DFT results

BiAsS3 (P21) | r²SCAN+rVV10 | volumetric mass density: 4.95 g/cm³ | decomposition energy (negative if stable): 39 meV atom⁻¹ | crystal binding energy relative to isolated atoms: 3.24 eV per atom
MgAl2(AsO4)2(OH)2·8H2O (P-1) | r2SCAN | volumetric mass density: 2.55 g/cm³ | decomposition energy (negative if stable): -1 meV atom⁻¹ | crystal binding energy relative to isolated atoms: 4.13 eV per atom; vs observed: density 2.46 g/cm³ (maghrebite, triclinic, X-ray density from cell)